Simulation summary

We ran RPBE//r2SCAN+rVV10 on the reaction GaCH3(g) → GaCH3* (adsorption of a growth species) on clean InP(111)A-(2×2) surface (lateral cell area of 1.80 nm²) (remark: not checked against measurements) and found that its adsorption energy (negative values indicate binding) is -1.48 eV.
We ran HSE06 on zinc on the germanium site in rutile germanium dioxide (charge +1, spin 3/2, about C2h symmetry, nucleus: O with 3 Ge at 1.88 to 1.90 Å, 4.8 Å from the atom with the most spin, mean of 2 alike) and found that its isotropic ¹⁷O HFCC is -0.86 MHz, its ¹⁷O dipolar hyperfine coupling T (A∥ = a_iso + 2T) is -1.76 MHz, its ¹⁷O quadrupole coupling constant is 8.15 MHz, its EFG asymmetry (Vxx − Vyy)/Vzz is 0.16, its site spin magnetisation (Voronoi-cell integration) is 0.028 electrons and its site-projected net spin of s character (PAW sphere) is 0.001 electrons.
When B on Zr's site in PbZrO3 (Pbam) (with the pure elements as reservoirs) is calculated with HSE06 (remark: a hybrid suits this metal reservoir poorly; not checked against measurements), the energy of defect formation with the Fermi level at the gap centre is 4.73 eV, the lowest-formation-energy charge state at midgap is -1 e, the formation energy in the +1 charge state with the Fermi level at the valence band maximum is 5.34 eV and the formation energy in the -1 charge state with the Fermi level at the valence band maximum is 6.70 eV.
We ran HSE06 on an O vacancy with added H near the interface of SiO2 on the polar faces of 4H-SiC (model 3) (d = 0.8 Å into a-SiO2 from interface 1, 4H-SiC(0001) Si face / a-SiO2) (remark: one site in one model; the passivant doesn't stay bonded at the defect) and found that its net spin moment, q = +2 is 1 μB, its d_min of the H atom (bond to O, q = +2) is 0.991 Å, its IAO partial charge on H (charge state +2) is 0.42 e and its maximum on-site spin moment from Hirshfeld partitioning, on Si, charge state +2 is 0.24 μB.
We ran HSE06 on r2SCAN+rVV10 geometries on layered hexagonal (held flat) GaN with Ca on 25% of the cation sites and Sn on 25% of the cation sites (stress-free, one quasi-random Ga24Ca12Sn12N48 cell) (remark: not checked against measurements) and found that its ΔE vs. wurtzite (B4) is 249.3 meV per formula unit.
When B2H6/r-SnO2(110) (clean) (associative (non-dissociative) adsorption at 0.78 nm⁻²) is calculated with r2SCAN+rVV10 (remark: not checked against measurements; depends on the slab's thickness; at best metastable, as a reacted form is lower in r2SCAN+rVV10), the adsorption energy E_ads (negative = exothermic) is -0.85 eV.
We ran ωB97M(2) with measured sublimation enthalpies on the reaction Ni(iPr-dad)2(g) + 12 HCOOH(g) → Ni(s) + 4 HCN(g) + 24 CO(g) + 26 H2(g) (iPr-dad: 1,4-diisopropyl-1,4-diazabutadiene) (remark: the same calculation in ωB97M-V missed its lab check) and found that its enthalpy of reaction at 298 K is 25.72 eV.
We ran HSE06 on r2SCAN+rVV10 geometries on Lu-substituted polar orthorhombic HfO2 with Lu on 6.25% of cation sites and 1.56% of the O sites vacant to compensate it ((001)-oriented film at -2% biaxial strain, single Hf30Lu2O63 special quasirandom structure, lowest unconstrained polarization-switching path found for 32 formula units) (remark: not checked against measurements; the path passes a structure below both polar states) and found that its polarization reversal barrier is 30.9 meV per formula unit.
We ran HSE06 ΔSCF on r2SCAN+rVV10 geometries on a surface As atom (bonded to H and 3 In; 0.4 Å below the adsorbate-free surface's top heavy atom) beside the adsorbed product of the step MeOH → OMe* + H* (MeOH dissociates at a bond to H) on clean InAs(110) slab (θ = 0.64 nm⁻²) (remark: its lab check passed, but had no case like this; the product may have lower forms) and found that its XPS chemical shift of As 3d5/2 from the substrate component is 0.62 eV.
We ran optB88-vdW//rev-vdW-DF2 on *CHCHCCHC → *CHCHCCC + *H on the Co/Si-terminated CoSi2(110) facet (remark: the same calculation in rev-vdW-DF2 missed its lab check) and found that its energy barrier for the surface reaction from the adsorbed initial state is 1.16 eV.
When the reaction Ge2H6(g) → GeH3* + GeH3* (dissociative adsorption; GeH3 goes to the B atom and GeH3 to the Ge atom) at the two atoms of one dimer (bare Ge and bare B) on otherwise H-covered Ge(001)-2×1 (2.56 nm² cell) is calculated with r2SCAN+rVV10 (remark: not checked against measurements; other bonds change too; the product isn't quite the equation's), the reaction energy from separated reactants to product is -0.76 eV.
We ran r2SCAN on r2SCAN+rVV10 geometries on a surface O atom (bonded to 2 Al, and to Si of the adsorbate; 2.0 Å below the adsorbate-free surface's top heavy atom) beside the adsorbed product of the step O-H* + SiH(NMe2)3 → O-SiH(NMe2)2* + HNMe2 on chlorinated alpha-Al2O3 (0001) with 5.1 terminal Cl per nm² plus 5.1 bridging OH per nm² (θ = 0.73 nm⁻²) (remark: the product may have lower forms) and found that its ground-state Bader charge of O is -1.67 e and its final-state partial charge on O from Bader analysis, including the charge of the core hole is -0.97 e.
We ran RPBE on rescaled PBEsol geometries on the solute Mo on the (110) surface of W (Im-3m) (unreconstructed, with the step along [1-11], on the vicinal (5 4 -1) surface with terraces 11.6 Å wide, one Mo per 8.2 Å of step, with Mo attached to the step as an adatom) and found that its atomic magnetic moment of molybdenum is 0.0 μB.
When C on O's site near the interface of amorphous Al2O3 on β-Ga2O3(-201) (0.8 Å from interface 1 on the β-Ga2O3 side) is calculated with TASK (remark: one site in one model; a metastable level in HSE06; the defect moves or rebonds away from this site; includes a wider rearrangement of the stack; the same calculation in HSE06 missed its lab check), the E(+6/+5) − EV(β-Ga2O3) is 2.19 eV.
We ran optB88-vdW//rev-vdW-DF2 on the reaction Al(N(CH3)2)Cl2* → Al(N(CH3)2)Cl* + Cl* on Al/Cu-terminated η2-CuAl(001) (axes b < c < a) (remark: this method puts whole depositions too far uphill) and found that its reaction energy for separately adsorbed reactants and products is -0.01 eV.
When the gas-phase protolysis Si(OCH3)4 + PH3 → CH3OSi(OCH3)(PH2)OCH3 + CH3OH is calculated with ωB97M-V//ωB97X-D3(BJ), the heat of reaction ΔH at 298 K is 107.9 kJ/mol, the Gibbs free energy of reaction at 100 °C and 1 bar is 97.0 kJ/mol, the Gibbs free energy of reaction at 200 °C and 1 bar is 93.5 kJ/mol, the Gibbs free energy of reaction at 300 °C and 1 bar is 89.8 kJ/mol and the Gibbs free energy of reaction at 400 °C and 1 bar is 86.1 kJ/mol.
We ran r²SCAN on in-plane N diffusion along the coincidence interface between Ir(111) and Si-terminated 3C-SiC(111) (periodic interface cell with 4:3 surface cells, 30° between the lattices, SiC strain 1.9% × 1.9%) (remark: this method missed its lab check; an idealized interface) and found that its diffusion barrier of interstitial N along [-101] is 1.91 eV and its diffusion barrier of interstitial N along [1-21] is 1.91 eV.
When antipolar orthorhombic (Pbca) HfO2 with Ba on 6.25% of the cation sites and compensating vacancies on 3.12% of the O sites (clamped to the polar phase's (111) plane at 0% biaxial strain, in its own lowest orientation, one quasi-random Hf30Ba2O62 cell) is calculated with PBEsol (remark: not checked against measurements), the ΔE vs. polar Pca21 film is -23.5 meV per formula unit.
When the removal of one surface atom as ZrF4(g) on initially bare ZrN(100), after adsorbing 9.5 F per nm² (0.84 nm² cell) is calculated with rev-vdW-DF2//r2SCAN+rVV10 (remark: not checked against measurements; a rebuilt layer, which a real surface needn't reach; an upper bound), the energy required for removal at the least strongly held site found, any ligands being taken from the surface is 3.59 eV.
When the complex formed by titanium on the hafnium site and zirconium on the hafnium site in polar orthorhombic hafnium oxide (Pca21, #29) (charge -1, spin 1/2, about C1 symmetry, nucleus: Ti with 7 O at 2.03 to 2.39 Å, part of the defect and with the most spin) is calculated with HSE06 (remark: transition-metal guests' couplings missed their lab check; the electron may be partly the host's own; the orbital term is left out, and may be large), the A_dip(⁴⁷Ti) (A∥ = A_iso + 2A_dip) is 17.8 MHz.
When the gas-phase protolysis Mo(CH2CHCH2)Cp(CO)2 + HN(CH3)2 → Mo(N(CH3)2)Cp(CO)2 + CH3CHCH2 is calculated with PBE0-D3(BJ)//ωB97X-D3(BJ) (remark: the same calculation in ωB97M-V missed its lab check on activation energies), the 298 K activation enthalpy for the singlet channel measured from the separated-reactant asymptote is 95.8 kJ/mol.
When one Ar atom in non-crystalline La2Si2O7 (energetically preferred site in one glass model, centered 2.51 Å from the nearest atom of the unperturbed network, closest approach Ar–O at 2.65 Å) is calculated with PBE0-D3(BJ) on r2SCAN+rVV10 geometries (remark: not checked against measurements; a learned potential made the glass), the insertion energy (from the gas phase, negative when bound) is 0.66 eV.
We ran rev-vdW-DF2 on the N-terminated (10-11) surface of epsilon-phase TaN containing one C-on-Ta point defect at a depth of 0.6 Å (C moves off-site on relaxation) and found that its shortest C–Ta distance is 2.21 Å.
When nickel on the zirconium site in zirconia (P42/nmc, #137) is calculated with HSE06, the minimum Ni–O interatomic distance in charge state +1 is 1.87 Å and the off-center displacement of Ni (charge state +1) is 0.27 Å.
We ran r2SCAN ΔSCF on HSE06 geometries on an added Sn atom (bonded to 5 O at 1.98 to 2.28 Å and 1 F at 2.10 Å; 4.1 Å into the amorphous InGaZnO4 from the interface) at Sn on Ga's site with added F (charge 0; 5.0 Å into the amorphous InGaZnO4 from the interface) in a stack of amorphous SiO2 on amorphous InGaZnO4 (model 2) (remark: atoms' shifts narrowly missed their lab check; one small model of the interface) and found that its Sn 3d5/2 BE vs. amorphous InGaZnO4 VBM (calibrated to one measured line) is 485.23 eV.
We ran RPBE//r2SCAN+rVV10 on the reaction 1/2 Br2(g) → Br(surface) on Br/Mo(100) with 7.6 Br atoms nm⁻² adsorbed on the originally clean surface (A = 0.79 nm² per surface cell) (remark: r2SCAN+rVV10 missed its lab check; r2SCAN+rVV10's magnetism here may be an artefact) and found that its ΔEr averaged over coverage from 0 to this value is -2.23 eV and its mean ΔE_rxn from 5.1 nm⁻² up to this coverage is -1.65 eV.
When In substituting for Hf near the a-HfO2/a-In3GaZn2O8 interface (a-HfO2 side, 5.6 Å from interface 2, site with 6 O nearest neighbors) is calculated with HSE06 (remark: one site in one model), the net spin moment, q = 0 is 1 μB, the d_min of the In atom (bond to O, q = 0) is 2.047 Å, the IAO partial charge on In (charge state 0) is 1.19 e and the maximum on-site spin moment from Hirshfeld partitioning, on O, charge state 0 is 0.80 μB.
We ran DD-PBE0 on HSE06 geometries on the complex formed by a silicon antisite on the carbon site and an oxygen interstitial defect in 4H-silicon carbide (4H polytype, charge -1, spin 1/2, on the hexagonal site of C, about Cs symmetry, nucleus: Si with 1 O at 1.82 Å, 3 C at 1.89 to 1.90 Å and 1 Si at 2.24 Å, 2.24 Å from the atom with the most spin) (remark: this charge is never the stable one) and found that its site spin magnetisation (Voronoi-cell integration) is 0.154 electrons.
We ran r²SCAN on an O atom (bonded to 4 In; 3.95 Å from the defect) at interstitial H (charge +1; as a hydroxyl; nearest metals In at 2.4 Å, In at 2.7 Å, In at 2.8 Å, In at 2.9 Å and In at 3.7 Å) in amorphous In2O3 (a-In2O3) (remark: such values missed their lab check; a learned potential made the glass) and found that its electric quadrupole coupling constant C_Q of the O-17 nucleus is 2.80 MHz and its electric-field-gradient (EFG) asymmetry η is 0.67.
When the complex formed by carbon on the oxygen site and titanium on the hafnium site in ordered Hf0.5Zr0.5O2 (Pc, #7) (chemically ordered alloy, most stable configuration at every charge state) is calculated with HSE06 (remark: not checked against measurements), the lowest principal value of the elastic dipole tensor for q = +2, EF = E_VBM (positive = expansive) is -5.3 eV, the intermediate principal value of the force dipole tensor (elastic dipole, positive for dilation of the crystal) in the +2 charge state, EF at the valence band top is 0.3 eV and the highest elastic dipole principal value for the defect with charge +2, Fermi level at the top of the valence band (expansion positive) is 5.2 eV.
We ran ωB97M-V//ωB97X-D3(BJ) on the gas-phase abstraction Sc(acac)3 + H → Sc(CH3C(O)CHC(CH2)O)(acac)2 + H2 (acac: acetylacetonate) (remark: this method missed its lab check on activation energies) and found that its enthalpy of activation at 298 K (doublet pathway, from separated reactants) is 29.3 kJ/mol.
When P on Al's site near Al on Ru's site in ruthenium aluminide (Pm-3m, #221) is calculated with RPBE (remark: not checked against measurements; may not be converged with the cell's size), the formation energy referenced to P substituting for Ru is -1.18 eV.